Computed values

Compound	Symmetry	Case	Functional	Remark	Result
amorphous Ga-Zn oxide (Ga:Zn = 5:1)	-	Ga atom (bonded to 5 O; 2.80 Å from the defect) at interstitial H (charge -1; as a hydroxyl; nearest metals Ga at 2.4 Å, Ga at 2.6 Å, Ga at 2.6 Å, Ga at 2.8 Å and Zn at 2.8 Å)	HSE06 on r2SCAN geometries	such values missed their lab check; a learned potential made the glass; it may ionize in a larger cell; metals trap two of the electrons, and in HSE06 such forms are almost never as stable as charge +1; includes a lasting rearrangement of the glass	gallium-71 quadrupolar coupling C_Q -22.9 MHz
O vacancy in amorphous Al2O3 stack with Mo(110) electrodes	-	5.4 Å from the electrode's outer plane at interface 1, in the amorphous Al2O3, at a site bonded to 2 Al, 8.9×10¹³ per cm²	LAK	one site in one model; another charge is nearly as low; unstable Bader basins	number of electrons transferred from the defect to the electrode (Bader) 0.38
interstitial hydrogen in amorphous indium gallium oxide (In:Ga = 1:2)	-	charge -1, as a hydroxyl whose O is bonded to Ga at 2.00 Å, Ga at 2.14 Å, In at 2.32 Å, with the next O 1.59 Å from H	DFT-r2SCAN	a learned potential made the glass; this method's wavenumbers just missed their lab check	harmonic ν(O-H) 3218 1/cm; O-H bond length 0.987 Å; net charge on H by Bader partitioning 0.61 e
atomic H adsorbed on amorphous HfO2 with 6.7 F per nm²	-	coverage 0.84 per nm²	HSE06-D3//r2SCAN+rVV10	not checked against measurements; one small patch, and a learned potential made the glass; the surface is metastable, as it has a lower form	electronic adsorption energy ΔE_ads, exothermic negative -0.83 eV; energy of adsorption from half an isolated H2 molecule 1.44 eV
C54 titanium disilicide	-	vacancy-mediated Ni diffusion on the Ti sublattice, path: the lowest for long-range travel along one line	DFT-r2SCAN	not checked against measurements	lowest eigenvalue of the saddle-point elastic dipole tensor relative to the orientation-averaged ground state (positive for lattice expansion) 2.7 eV; intermediate principal value of the saddle-point elastic dipole tensor relative to the orientation-averaged ground state (positive = expansive) 9.4 eV; largest principal value of the saddle-point elastic dipole tensor relative to the orientationally averaged ground-state dipole tensor (positive for lattice expansion) 17.1 eV
wurtzite ZnO	P63mc	In on Zn's site, charge +1, no free-carrier scattering, averaged over directions	PBEsol (partly with r2SCAN force constants) + T-matrix and Boltzmann transport	the same calculation in r2SCAN missed its lab check on dopants that give free carriers; the defect's scattering is probably a little low	critical defect concentration for a 10% drop in κL at 300 K 3e+19 cm⁻³; critical defect concentration for a 50% drop in κL at 300 K 5.5e+20 cm⁻³
aqueous cleavage of the B-N bond of B(OH)2-NHBH2 (a cluster model of boron nitride) by F⁻	-	3 further explicit waters, etchant at 1 mol/L, associative path	PBE0-D3(BJ)/SMD//B3LYP-D4	this method missed its lab check	ΔG(separated reactants → reactant complex) at 25 °C 20.9 kJ mol⁻¹; activation free energy from the separated reactants to the first transition state (B–F bond formation) at 25 °C 54.6 kJ mol⁻¹; ΔG of the adduct intermediate with respect to the separate reactants at 25 °C 30.4 kJ mol⁻¹; ΔG(TS2, B–N cleavage + H transfer) vs. separated reactants at 25 °C 112.6 kJ mol⁻¹; relative Gibbs energy of the post-reaction complex (25 °C, separated reactants as zero) -4.1 kJ mol⁻¹
a-InGaZnO4	-	O atom (neighbours Ga at 1.85 Å (which has 4 O), Ga at 1.85 Å (3 O), In at 2.14 Å (5 O); 2.66 Å from the defect) at an O vacancy (charge +1; the missing O was bonded to 1 In, 1 Ga and 1 Zn; nearest metals Zn at 1.9 Å, Ga at 2.0 Å, In at 2.6 Å, Ga at 2.6 Å and In at 2.9 Å)	LAK on r2SCAN geometries	not checked against measurements; a learned potential made the glass; it may ionize in a larger cell; this form is never the stable one in HSE06	¹⁷O a_iso -55.5 MHz; ¹⁷O HFC tensor principal value of least magnitude -45.5 MHz; oxygen-17 principal hyperfine parameter A of intermediate magnitude -45.9 MHz; principal ¹⁷O hyperfine coupling constant of largest magnitude -75.2 MHz
pristine Cu(111)	-	reaction EtOH → C2H5O* + H* (by C-H scission; EtOH = ethanol), 0.88 nm² cell, gas at 10 Pa	transition-state theory on r2SCAN+rVV10	this method missed its lab check on sticking probabilities; with estimated vibrations	log10 of the forward prefactor in s⁻¹ at 250 °C, with the adsorbed state as the initial state 12.6; decadic logarithm of the rate coefficient in s⁻¹ for reaction out of the adsorbed state at 250 °C 1.3
Y-decorated O vacancy (2 adjacent Hf replaced with 2 Y) in the vicinity of the a-HfO2-on-a-InGaZnO4 interface	-	0.0 Å into the amorphous HfO2 from interface 1	DFT-r2SCAN	one site in one model; includes a wider rearrangement of the stack; a lower structure may be missing; a nearby site is lower; a lower state of another sort isn't counted; not checked against measurements	passivation reaction energy (negative if exothermic) exchanging atoms with hcp Y and hcp Hf (Fermi level at mid-gap of amorphous InGaZnO4) 3.53 eV
anatase-phase TiO2 with 2 La substituted for Ti and 1 O atom removed in a cell of 8 formula units	-	lowest arrangement found, stress-free, space group P1, the ideal anatase cell's axes a ≤ b	DFT (LDA)	the same calculation in PBEsol on the r2SCAN+rVV10 structure missed its lab check; the anatase cell is probably only metastable; the anatase cell is partly reconstructed	optical relative permittivity parallel to a 5.27; optical dielectric constant along the b axis 4.93; ε∞ (E ∥ c) 4.99
Si4O5N2 (amorphous)	-	reaction Si-O + H2O → Si-OH + H-O of one molecule with one Si-O bond, at one 1.61 Å bond picked as typical, with the attacked Si bonded to 3 O and 1 N, and the leaving O to 2 Si at an angle of 149° to the bond	rev-vdW-DF2 on r2SCAN+rVV10 geometries	barely checked against measurements; a learned potential made the glass; probably about 0.2 eV too low, to judge by coupled cluster on molecules	ETS (vs. free gas + empty glass) 1.87 eV; ETS − E(lowest state of the molecule beside the bond) 1.89 eV
Tl-substituted SiGe (F-43m, 3.12% Tl occupancy on the Si site, 7.3×10²⁰ cm⁻³)	-	ordered alloy, periodic array of neutral dopants, at the undoped r2SCAN lattice, no spin-orbit coupling	LAK on r2SCAN geometries	not checked against measurements	height of the valence-band maximum (VBM) above the Fermi energy 0.248 eV; energy difference between the conduction band edge and the Fermi level (Ec − EF) 1.164 eV
Nb-doped 2H-WS2 (P63/mmc) with 4.17% of W sites substituted (7.7×10²⁰ cm⁻³)	-	bulk layered crystal, periodic array of neutral dopants, at the undoped r2SCAN+rVV10 lattice, no spin-orbit coupling	TASK on r2SCAN+rVV10 geometries	not checked against measurements	rigid-band Fermi energy measured downward from the valence band edge of the dopant-free host at matched hole density 0.441 eV; density of states at the Fermi energy for a rigid-band model of the pristine host with equal hole density 3e+21 per eV per cm³
the gas-phase dissociative ionization e⁻ + C2F3I → CF2CI⁺ + F + 2 e⁻	-	parent molecule: trifluoroiodoethylene	B2GP-PLYP-D3(BJ)//ωB97X-D3(BJ)	this method's mean absolute error is over its lab check's limit	thermodynamic threshold (T = 0 K) 13.62 eV
gaseous MoCl3(NCMe)2	-	name: bis(acetonitrile)trichloromolybdenum	ωB97X-D3(BJ)	-	Hirshfeld charge on Mo 0.49 e; Hirshfeld charge per Cl atom -0.33 e; Hirshfeld charge on each acetonitrile ligand 0.25 e; Hirshfeld ρs(Mo) 2.37; least positive Hirshfeld spin population of any chlorine atom 0.11; highest Hirshfeld spin population among the chlorine atoms 0.16